First-principles data

Within DFT (r2SCAN), the (010) face of MgGa in Cmcm (film thickness 9.8 Å) is found to have a work function of 3.65 eV.